DFT results

When Cu₂MgS₂ (No. 166) is calculated with r2SCAN, the heat of formation is -0.7 eV atom⁻¹. We ran SCAN on PbSnSTe (P2/m) and found that its heat of formation is -0.4 eV atom⁻¹. We ran r2SCAN+D3(BJ) on ThOHCl (No. 166) and found that its heat of formation is -2.6 eV atom⁻¹. We ran BLYP+D3(BJ) on HgNa₂Cs₂As₂ (No. 166) and found that its heat of formation is -0.4 eV atom⁻¹. When Cu₄Au (No. 87) is calculated with AM05, the heat of formation is 0.0 eV atom⁻¹. When Mg₄Te₃O (No. 215) is calculated with rSCAN (remark: doubtful: it includes the strain energy of another functional's geometry), the heat of formation is -1.3 eV atom⁻¹. We ran LDA on InPdCa₂ (No. 123) and found that its heat of formation is -0.6 eV atom⁻¹. We ran SCAN+rVV10 on AlNbZrC (No. 187) (remark: doubtful: it includes the strain energy of another functional's geometry) and found that its heat of formation is -0.7 eV atom⁻¹. When Sc2ZrN2 (Immm) is calculated with PBEsol, the heat of formation is -1.7 eV atom⁻¹. We ran LDA on Zn₂HgPbS₄ (No. 160) and found that its heat of formation is -0.6 eV atom⁻¹. When SrAgSi (I-4m2) is calculated with PBEsol, the heat of formation is -0.4 eV atom⁻¹. When BaMgZrSe4 (P4/nbm) is calculated with r2SCAN, the heat of formation is -1.7 eV atom⁻¹. We ran PBEsol on NbScLaNaO₆ (No. 146) and found that its heat of formation is -3.1 eV atom⁻¹. When Ti₄N (No. 221) is calculated with TM, the heat of formation is -0.8 eV atom⁻¹. We ran PBEsol on Ga₃BNSb₃ (No. 8) and found that its heat of formation is 0.2 eV atom⁻¹. We ran OFR2 on TlLi₂AsS₄ (No. 121) and found that its heat of formation is -0.7 eV atom⁻¹. We ran PET-OMAD-S (machine-learned potential) on Ir₄Sb₄TeSe₃ (No. 146) and found that its heat of formation is -0.4 eV atom⁻¹. When MgCu₂SiSeTe₃ (No. 8) is calculated with SevenNet-l3i5 (machine-learned potential), the heat of formation is -0.3 eV atom⁻¹. We ran PBEsol on GeIn2S2Te2 (R3m) (remark: doubtful: it includes the strain energy of another functional's geometry) and found that its heat of formation is -0.3 eV atom⁻¹. When Rh3Pt6Zn2Cd (C2/m) is calculated with HSE06, the heat of formation is -0.3 eV atom⁻¹. When Al₅CoTaTi (No. 123) is calculated with HSE06 (remark: not the ground state), the heat of formation is -0.3 eV atom⁻¹. We ran HSE06 on Pd₂Hf (No. 70) (remark: doubtful: it includes the strain energy of another functional's geometry) and found that its heat of formation is -1.0 eV atom⁻¹. We ran BEEF-vdW on GeSiCSn (P-4m2) and found that its heat of formation is 0.5 eV atom⁻¹. We ran TM on Ta2W2Mo (I4mm) and found that its heat of formation is -0.1 eV atom⁻¹. When Cu2ZnGeTe3S (Cm) is calculated with SevenNet-0 (machine-learned potential), the heat of formation is -0.3 eV atom⁻¹. We ran PET-MAD-S 1.6 (machine-learned potential) on AlZn₃Sr₂ (No. 8) and found that its heat of formation is -0.3 eV atom⁻¹. When BiCa₃BaTe₂Br (No. 71) is calculated with PBEsol, the heat of formation is -1.5 eV atom⁻¹. We ran HSE06 on Al4BSb5 (R3m) (remark: doubtful: it includes the strain energy of another functional's geometry) and found that its heat of formation is 0.0 eV atom⁻¹. We ran LDA on RhPtAl2 (Pmmm) and found that its heat of formation is -1.0 eV atom⁻¹. When Ga₃AlN₃As (No. 8) is calculated with r2SCAN, the heat of formation is -0.5 eV atom⁻¹. When PdScMg₂ (No. 216) is calculated with AM05+SOC, the heat of formation is -0.4 eV atom⁻¹. When NbVCN (No. 129) is calculated with vdW-DF-C09 (remark: doubtful: it includes the strain energy of another functional's geometry), the heat of formation is -1.0 eV atom⁻¹.